## NaBaTiBiO6 in F-43m, #216, -1% biaxial strain in the (001) plane
HSE06 hybrid DFT results
remark: doubtful
hole mass (harmonic mean over directions): 1.252 m_e

## paramontroseite VO2 in Pnma, #62, -1.6% biaxial strain in the (010) plane
SOGGA11 results
net magnetic moment: 0.3 μB/atom

## ScAl2Ga2N5 in I-4m2, #119, +1% biaxial strain in the (001) plane
r2SCAN meta-GGA results
volume: 12 Å³/atom

## WMo2SnSe8 in P3m1, #156
DFT-LDA results
density of states within about 0.4 eV of the Fermi level: 0.231 states/eV per atom

## MnH2 in I4/mmm, #139
DFT (PBEsol) results
remark: not the ground state
volume: 6 Å³/atom

## PbZn2O3 in Immm, at 10 GPa
r2SCAN+D3(BJ) results
mean electron effective mass: 0.93 m_e

## Ru2Co5Ni in I4/mmm, #139
HSE06 hybrid DFT results
remark: doubtful: the cell isn't fully relaxed
net magnetic moment: 1.9 μB/atom

## V4Cu5O12 in C2/c, #15
DFT-LDA results
remark: doubtful: it includes the strain energy of another functional's geometry
formation energy: -1.9 eV/atom

## SrPd2GaAl in I-4m2, #119
HSE06 hybrid DFT results
bulk modulus: 72 GPa

## Ba4SnGe3O12 in P1, #1
DFT (PBEsol) results
mean electron effective mass: 0.52 m_e

## half-Heusler TiNiGe in F-43m, +2.4% uniaxial strain along [111]
HSEsol results
computed band gap: 0.8 eV

## Co3Ni in P-6m2, #187, +1% biaxial strain in the (0001) plane
rSCAN results
volume: 11 Å³/atom

## Ba4Sn in I4/m, #87
r2SCAN+SOC results
formation energy: -0.4 eV/atom

## Cd5MgS5Te in P3m1, #156
DFT (PBEsol) results
density: 4.681 g/cm³
mean distance to the nearest neighbour: 2.530 Å
lattice constant a: 4.184 Å
lattice constant c: 20.46 Å
mean distance from the Mg site to its 4 nearest neighbours: 2.487 Å

## Lu2S3 in R-3m, #166, +2% biaxial strain in the (0001) plane, other dimensions held
rev-vdW-DF2 results
mean electron effective mass: 0.59 m_e

## Hf3TaSiGe in C2, #5
HSE06 hybrid DFT results
density of states within about 0.4 eV of the Fermi level: 0.325 states/eV per atom

## anatase TiO2 in I41/amd, -3% biaxial strain in the (001) plane
DFT (PBEsol) results
strain normal to the (001) plane: 5.104 %

## KCN in R3m, #160, at 20 GPa
r2SCAN meta-GGA results
mean electron effective mass: 0.64 m_e

## C7H6ClNO2 in P-1, #2, at 4.5 GPa
r2SCAN meta-GGA results
computed smallest direct gap: 3.570 eV

## rocksalt CrC, -3% biaxial strain in the (001) plane, other dimensions held
r2SCAN meta-GGA results
remark: doubtful
lowest optical phonon at the zone centre (negative if imaginary): 449.6 cm⁻¹

## Au3GeS4 in Pmn21, #31
HSE06 hybrid DFT results
computed band gap: 0.0 eV

## PtAsS in P213
WC results
volume: 18 Å³/atom

## Na2UO4 in Pbam, #55
DFT (PBEsol) results
computed smallest direct gap: 1.923 eV

## ReCoGe in P-62m
LDA (VWN) results
density of states within about 0.2 eV of the Fermi level: 1.077 states/eV per atom
largest spin moment on one atom: 0.000 μB

## Rb2SiH5F in I4mm, #107
PET-MAD-S 1.6 (machine-learned potential) results
formation energy: -0.8 eV/atom

## Fe8Si in I4/mmm, #139, spins ferromagnetic
OFR2 results
net magnetic moment: 1.0 μB/atom

## Fe2Si in P-3m1, #164, -1.6% uniaxial strain along [0001]
LDA+SOC results
net magnetic moment: 0.6 μB/atom

## PuTl3 in Pm-3m, #221
DFT-LDA results
remark: doubtful: the result may have an error that comes from the set-up or the analysis
largest spin moment on one atom: 5.262 μB

## HfZr2Se6 in P-31c, #163
DFT-LDA results
hole mass (harmonic mean over directions): 0.236 m_e

## La3B2C2O2 in C2/m, #12
r2SCAN meta-GGA results
density of states within about 0.2 eV of the Fermi level: 0.192 states/eV per atom

## ZnSb2Te in R3m, #160
PBEsol+D3 results
bulk modulus: 46 GPa

## Zr5NbC5 in C2/m, #12, -0.75% uniaxial strain along [001]
r2SCAN meta-GGA results
volume: 14 Å³/atom